{"compound": "InP", "system": "nearest-neighbor V_{P}–Sn_{In} pair, charge +1, spin 1/2, about Cs symmetry, nucleus: P with 3 In at 2.56 to 2.57 Å and 1 Sn at 2.61 Å, 4.91 Å from the atom with the most spin, mean of 2 alike", "method": "DD-PBE0 on HSE06 geometries", "remark": "this charge is never the stable one; the isotropic part lacks core polarization", "isotropic component of the phosphorus-31 hyperfine tensor [MHz]": 119, "axial hyperfine parameter b of phosphorus-31 (with A∥ = a + 2b) [MHz]": 14.9}
{"compound": "GaP", "system": "nearest-neighbor Hᵢ–Mg_{Ga} pair, charge -1, spin 1/2, about Cs symmetry, nucleus: P with 4 Ga at 2.35 to 2.37 Å, 2.37 Å from the atom with the most spin", "method": "HSE06", "remark": "this charge is never the stable one; the isotropic part lacks core polarization", "isotropic component of the phosphorus-31 hyperfine tensor [MHz]": 178, "axial hyperfine parameter b of phosphorus-31 (with A∥ = a + 2b) [MHz]": 15.9}